inward hydrogen diffusion at Al<sub>3</sub>Ti(110) (Al-terminated), H adlayer of 10.0 atoms nm⁻² (7 per cell), least tightly bound atom moving from its most stable site up to 2.15 Å deep into the most stable site between 2.15 and 5 Å deep, others staying on the surface, no tunneling by BEEF-vdW + harmonic transition-state theory on rescaled rev-vdW-DF2 geometries and vibrations (remark: not checked against measurements) → common logarithm of the first-order rate constant (s⁻¹) at 200 °C 2.7, common logarithm of the first-order rate constant (s⁻¹) at 300 °C 4.6, common logarithm of the first-order rate constant (s⁻¹) at 400 °C 5.8
outward diffusion of H at the ferromagnetic Ni(100) surface, 1.8 H atoms/nm², from its most stable site up to 2.15 Å deep to that on the surface, no tunneling by BEEF-vdW + harmonic transition-state theory on rescaled rev-vdW-DF2 geometries and vibrations (remark: the same calculation in rev-vdW-DF2 missed its lab check) → common logarithm of the first-order rate constant (s⁻¹) at 200 °C 9.2, common logarithm of the first-order rate constant (s⁻¹) at 300 °C 9.9, common logarithm of the first-order rate constant (s⁻¹) at 400 °C 10.4
inward hydrogen diffusion at ScSi(010) (Sc-terminated), axes c < a < b, the most weakly bound atom of an adsorbed layer of 10.3 H atoms/nm² (6 per cell), with the others left on the surface, from its most stable site on the surface to that up to 2.15 Å deep, no tunneling by rev-vdW-DF2 + harmonic transition-state theory (remark: not checked against measurements) → common logarithm of the first-order rate constant (s⁻¹) at 200 °C 2.4, common logarithm of the first-order rate constant (s⁻¹) at 300 °C 4.2, common logarithm of the first-order rate constant (s⁻¹) at 400 °C 5.6
amorphous phase of InGaZnO<sub>4</sub>, reaction Ga-O + CH3OH → Ga-OCH3 + H-O of one molecule with one Ga-O bond, at one 1.91 Å bond of the attacked GaO5 unit, selected for low transition-state energy, the leaving O bound to 2 Ga and 1 In at 104° and 105° from the bond by transition-state theory on r2SCAN+rVV10 (remark: not checked against measurements; a learned potential made the glass; other bonds change too; the search is unsure in glasses with a metal; includes the molecule's move from another atom, where it may react more easily; rough, as the saddle's unstable mode wasn't resolved; no tunnelling or back reaction) → log10 of the rate constant in s⁻¹ from the pre-reaction complex at 400 °C 11.7, log10 of the rate constant in s⁻¹ from the pre-reaction complex at 900 °C 12.2
Si<sub>40</sub>O<sub>40</sub>N<sub>18</sub>C<sub>10</sub>H<sub>14</sub> model of amorphous SiOCN with 11 at.% hydrogen, reaction Si-O + HCl → Si-Cl + H-O of one molecule with one Si-O bond, one 1.63 Å bond screened for low saddle-point and product energies, nearest neighbours 4 O for the attacked Si and 2 Si for the leaving O, whose bond angle is 144° by transition-state theory on r2SCAN+rVV10 (remark: not checked against measurements; the glass is a bond-switching model; may be several orders of magnitude too high; no tunnelling or back reaction) → log10 of the rate constant in s⁻¹ from the pre-reaction complex at 25 °C -3.8, log10(r/s⁻¹) for the per-bond rate r at 25 °C and an equilibrium gas pressure of 1 bar -3.8
outward diffusion of F at the Si/Ti-terminated Ti5Si3(0001) surface, the most weakly bound atom of an adsorbed layer of 10.4 F atoms/nm² (5 per cell), with the others left on the surface, from its most stable site up to 2.15 Å deep to that on the surface by rev-vdW-DF2 + harmonic transition-state theory (remark: not checked against measurements) → common logarithm of the first-order rate constant (s⁻¹) at 200 °C -13.0, common logarithm of the first-order rate constant (s⁻¹) at 300 °C -8.5, common logarithm of the first-order rate constant (s⁻¹) at 400 °C -5.3
inward diffusion of F at the W(110) surface, the most weakly bound atom of an adsorbed layer of 10.5 F atoms/nm² (6 per cell), with the others left on the surface, from its most stable site on the surface to that up to 2.15 Å deep by RPBE + harmonic transition-state theory on rescaled rev-vdW-DF2 geometries and vibrations (remark: not checked against measurements; the saddle leads to a state with another adatom moved) → common logarithm of the first-order rate constant (s⁻¹) at 200 °C -44.0, common logarithm of the first-order rate constant (s⁻¹) at 300 °C -34.2, common logarithm of the first-order rate constant (s⁻¹) at 400 °C -27.2
outward diffusion of N at the Si/Ti-terminated TiSi(210) surface, axes b < c < a, 1.0 N atoms/nm², from its most stable site 2.15 to 4.3 Å deep to that up to 2.15 Å deep by RPBE + harmonic transition-state theory on rescaled rev-vdW-DF2 geometries and vibrations (remark: not checked against measurements) → common logarithm of the first-order rate constant (s⁻¹) at 200 °C 5.2, common logarithm of the first-order rate constant (s⁻¹) at 300 °C 6.5, common logarithm of the first-order rate constant (s⁻¹) at 400 °C 7.4
gas-phase reaction CH3CH2N(CH3)CH3 → HN(CH3)2 + C2H4 by transition-state theory on r2SCAN-D4//PBE0-D3(BJ) with Lindemann falloff (remark: the same calculation in ωB97M-V missed its lab check on main-group rates) → log10 of the rate coefficient in s⁻¹ at 300 °C with N<sub>2</sub> as bath gas at 100 Pa -10.7
O diffusion into the Ru(10-11) surface, O overlayer of areal density 4.5 nm⁻² (3 atoms per cell), most weakly held atom penetrating from its optimal site no more than 2.15 Å beneath the surface to its optimal site 2.15 to 4.3 Å beneath it, remainder left adsorbed by rev-vdW-DF2 + harmonic transition-state theory (remark: not checked against measurements) → common logarithm of the first-order rate constant (s⁻¹) at 200 °C -14.8, common logarithm of the first-order rate constant (s⁻¹) at 300 °C -9.9, common logarithm of the first-order rate constant (s⁻¹) at 400 °C -6.5
outward diffusion of B at the Si-terminated NbSi2(10-12) surface, 1.0 B atoms/nm², from its most stable site 2.15 to 4.3 Å deep to that up to 2.15 Å deep by rev-vdW-DF2 + harmonic transition-state theory (remark: not checked against measurements; the saddle leads to a state with a displaced host atom) → common logarithm of the first-order rate constant (s⁻¹) at 200 °C -1.2, common logarithm of the first-order rate constant (s⁻¹) at 300 °C 1.4, common logarithm of the first-order rate constant (s⁻¹) at 400 °C 3.1
amorphous silicon oxycarbide with 9% C and no H (modelled as Si42C10O64), reaction Si-C + HCl → Si-Cl + H-C of one molecule with one Si-C bond, at one 1.97 Å bond picked for a low transition state, with the attacked Si bonded to 2 O and 2 C, and the leaving C to 4 Si at angles of 84°, 104° and 129° to the bond by transition-state theory on r2SCAN+rVV10 (remark: not checked against measurements; the glass is a bond-switching model; may be several orders of magnitude too high; no tunnelling or back reaction) → log10 of the rate constant in s⁻¹ from the pre-reaction complex at 25 °C -11.5, log10(r/s⁻¹) for the per-bond rate r at 25 °C and an equilibrium gas pressure of 1 bar -13.3
B diffusion into the Rh(100) surface, 1.7 B nm⁻², initial state: lowest-energy site ≤ 2.15 Å deep, final state: lowest-energy site 2.15–4.3 Å deep by BEEF-vdW + harmonic transition-state theory on rescaled rev-vdW-DF2 geometries and vibrations (remark: not checked against measurements) → common logarithm of the first-order rate constant (s⁻¹) at 200 °C -6.5, common logarithm of the first-order rate constant (s⁻¹) at 300 °C -3.1, common logarithm of the first-order rate constant (s⁻¹) at 400 °C -0.6
diffusion of subsurface F toward the Ni/Si-terminated NiSi(111) surface, b<a<c axes, the most weakly bound of 4 adsorbed F atoms per cell (5.2 atoms/nm²), the others staying on the surface, from the minimum-energy site in the 2.15–4.3 Å depth range to the minimum-energy site in the 0–2.15 Å depth range by BEEF-vdW + harmonic transition-state theory on rescaled rev-vdW-DF2 geometries and vibrations (remark: not checked against measurements) → common logarithm of the first-order rate constant (s⁻¹) at 200 °C 3.8, common logarithm of the first-order rate constant (s⁻¹) at 300 °C 5.3, common logarithm of the first-order rate constant (s⁻¹) at 400 °C 6.4
outward migration of nitrogen at Mo(100), N areal density 1.3 nm⁻², from the energetically preferred site 2.15–4.3 Å below the surface to that in the top 2.15 Å by rev-vdW-DF2 + harmonic transition-state theory (remark: this method missed its lab check) → common logarithm of the first-order rate constant (s⁻¹) at 200 °C 2.8, common logarithm of the first-order rate constant (s⁻¹) at 300 °C 4.6, common logarithm of the first-order rate constant (s⁻¹) at 400 °C 5.8
inward hydrogen diffusion at ZrSi<sub>2</sub>(021) (Si-terminated), axes c < a < b, the most weakly bound atom of an adsorbed layer of 9.8 H atoms/nm² (6 per cell), with the others left on the surface, from its most stable site on the surface to that up to 2.58 Å deep, no tunneling by rev-vdW-DF2 + harmonic transition-state theory (remark: not checked against measurements) → common logarithm of the first-order rate constant (s⁻¹) at 200 °C 1.4, common logarithm of the first-order rate constant (s⁻¹) at 300 °C 3.4, common logarithm of the first-order rate constant (s⁻¹) at 400 °C 4.8
outward transport of sulfur atoms at the TaSi<sub>2</sub> (10-12) facet terminated by silicon, areal density 1.0 S atoms/nm², from the strongest binding site no more than 2.15 Å below the surface to the strongest one on it by BEEF-vdW + harmonic transition-state theory on rescaled rev-vdW-DF2 geometries and vibrations (remark: not checked against measurements; a host atom moved far off its site; metastable, as a structure with a displaced host atom lies over 1 eV lower; a lower route may have been missed) → common logarithm of the first-order rate constant (s⁻¹) at 200 °C 7.5, common logarithm of the first-order rate constant (s⁻¹) at 300 °C 8.4, common logarithm of the first-order rate constant (s⁻¹) at 400 °C 9.1
P diffusion into the Nb(110) surface, 1.6 P atoms/nm², from the most stable surface site to the most stable site 2.15–4.3 Å below the surface by BEEF-vdW + harmonic transition-state theory on rescaled rev-vdW-DF2 geometries and vibrations (remark: not checked against measurements) → common logarithm of the first-order rate constant (s⁻¹) at 200 °C -25.1, common logarithm of the first-order rate constant (s⁻¹) at 300 °C -18.6, common logarithm of the first-order rate constant (s⁻¹) at 400 °C -14.0
outward N diffusion at Al-terminated θ-CuAl<sub>2</sub>(001), 9.6 N/nm² adlayer (7/cell), weakest-bound atom, 2.15–5 Å deep → subsurface ≤ 2.15 Å deep, most stable site of each range, rest on the surface by r2SCAN+rVV10 + harmonic transition-state theory on rescaled rev-vdW-DF2 geometries and vibrations (remark: not checked against measurements; the layer reconstructs the surface, and other reconstructions may be lower; a whole plane shifted sideways, so it may depend on the slab's size; metastable, as a structure with another adatom moved lies lower; a lower minimum on the inner side makes the barrier from there higher; the saddle leads to a state with another adatom moved) → common logarithm of the first-order rate constant (s⁻¹) at 200 °C 0.1, common logarithm of the first-order rate constant (s⁻¹) at 300 °C 2.4, common logarithm of the first-order rate constant (s⁻¹) at 400 °C 4.0
N penetration into γ-TiAl through its Al-terminated (110) surface, indices of the four-atom cell, the most weakly bound atom of an adsorbed layer of 4.4 N atoms/nm² (3 per cell), with the others left on the surface, from its most stable site up to 2.15 Å deep to that 2.15 to 5 Å deep by RPBE + harmonic transition-state theory on rescaled rev-vdW-DF2 geometries and vibrations (remark: not checked against measurements; the shallow and deep sites lie at nearly one depth) → common logarithm of the first-order rate constant (s⁻¹) at 200 °C -8.1, common logarithm of the first-order rate constant (s⁻¹) at 300 °C -4.4, common logarithm of the first-order rate constant (s⁻¹) at 400 °C -1.8
amorphous phase of As<sub>2</sub>Se<sub>3</sub>, reaction As-As + HF → As-F + H-As of one molecule with one As-As bond, bond length 2.52 Å at one typical site, As under attack bonded to 2 Se and 1 As, leaving As to 2 Se and 1 As, inclined 93° and 106° to the bond by transition-state theory on r2SCAN+rVV10 (remark: not checked against measurements; a learned potential made the glass; may be several orders of magnitude too high; the highest of 3 saddles; a higher saddle may lie on the way; no tunnelling or back reaction) → log10 of the rate constant in s⁻¹ from the pre-reaction complex at 25 °C -10.5, log10(r/s⁻¹) for the per-bond rate r at 25 °C and an equilibrium gas pressure of 1 bar -16.2
amorphous phase of GeSe, reaction Ge-Ge + HCl → Ge-Cl + H-Ge of one molecule with one Ge-Ge bond, at a single 2.58 Å bond chosen to give a low transition state, with the attacked Ge bonded to 3 Se and 1 Ge and the departing Ge bonded to 1 Se and 2 Ge at 93° and 97° to the bond by transition-state theory on r2SCAN+rVV10 (remark: not checked against measurements; a learned potential made the glass; may be several orders of magnitude too high; the attacked bond doesn't fully break; no tunnelling or back reaction) → log10 of the rate constant in s⁻¹ from the pre-reaction complex at 25 °C 4.7, log10(r/s⁻¹) for the per-bond rate r at 25 °C and an equilibrium gas pressure of 1 bar -8.4
inward fluorine diffusion at PtSi(011) (Si-terminated), b < a < c, 1.3 × 10¹⁴ cm⁻² F, initial state the most stable surface site, final state the most stable site up to 2.37 Å deep by RPBE + harmonic transition-state theory on rescaled rev-vdW-DF2 geometries and vibrations (remark: not checked against measurements; the saddle leads to a state with a displaced host atom) → common logarithm of the first-order rate constant (s⁻¹) at 200 °C -36.1, common logarithm of the first-order rate constant (s⁻¹) at 300 °C -27.6, common logarithm of the first-order rate constant (s⁻¹) at 400 °C -21.7